Computed values

At the HISS level, an O vacancy holding two H in amorphous InGaZnO4 (remark: a learned potential made the glass; not checked against measurements) shows a standard deviation across sites of the minimum single-step activation energy for 2 M–H → M–H + OH (M = metal, q = 0) of 0.36 eV and a spread (1σ) over sites in the smallest single-hop diffusion barrier of H among the cations, charge state 0 of 0.56 eV.